Calculated properties

formula & system & functional & remark & result \\
\hline
gas-phase dissociative electron attachment e⁻ + AlMe2(hfac) → AlMe(hfac)⁻ + CH3 & hfac: hexafluoroacetylacetonato & PBE0-D3(BJ)//ωB97X-D3(BJ) & not checked against measurements; a ground state's spin is unsure & thermochemical threshold energy at 0 K 1.19 eV \\
the gas-phase dissociative electron attachment e⁻ + CHF2CF2CHF2 → CHF2CFCHF2 + F⁻ & parent molecule: 1,1,2,2,3,3-hexafluoropropane & PBE0-D3(BJ)//ωB97X-D3(BJ) & not checked against measurements & thermochemical threshold energy at 0 K 1.61 eV \\
one Co atom on free-standing graphene with a trivacancy & where it lands & r2SCAN+rVV10 & - & Bader charge of Co 0.91 e; Hirshfeld moment of Co 1.62 μB; net spin moment 1 μB; shortest Co-C distance 1.81 Å \\
Cp adsorbed on Hf/N-terminated HfN(100) & - & rev-vdW-DF2 & this method missed its lab check; the program warned about an electronic state & formation energy (against CH4(g) and H2(g)) 4.03 eV \\
bare NiAl(110) & N atom (bonded to 2 C and Zr, and to Al of the surface; one of 2 alike) of intact adsorbed Zr(NMe2)4, coverage 1.08 per nm² & r2SCAN on r2SCAN+rVV10 geometries & - & Bader charge of N (ground state) -1.47 e; Bader charge of N (with the core hole, counting its charge) -1.30 e; adsorbate's gain of Bader electrons with the core hole (which overstates the charge transfer) 0.48 \\
6-cation-layer rutile (P42/mnm) TiO$_2$(100) slab in vacuum & double-sided adsorption, 3 HF per side per (2×2) cell of 54 Å² & r2SCAN on r2SCAN+rVV10 geometries & not checked against measurements; these methods wrongly put other TiO2 phases below rutile & energy relative to the bulk rutile (P42/mnm) phase and free HF at 0 K -90.9 meV per cation \\
SiH/NiSi(010) adlayer (Ni/Si-terminated substrate, axes b < a < c) & simulation cell of 1.16 nm² in the surface plane & RPBE//rev-vdW-DF2 & not checked against measurements & mean formation energy per adsorbate (0.9 per nm², against SiH4(g) and H2(g)) -0.57 eV; mean formation energy per adsorbate (6.9 per nm², against SiH4(g) and H2(g)) -0.65 eV; mean formation energy per adsorbate (13.9 per nm², against SiH4(g) and H2(g)) -0.05 eV \\
O dangling bond (backed by two Al) near the interface of amorphous Al$_2$O$_3$ on monolayer MoS$_2$ & distance from interface 1 into the amorphous Al$_2$O$_3$: 1.7 Å & HISS & one site in one model; the glass itself may hold the carrier; the same calculation in HSE06 missed its lab check & transition level above valence band of monolayer MoS2 (0/-1) 0.28 eV \\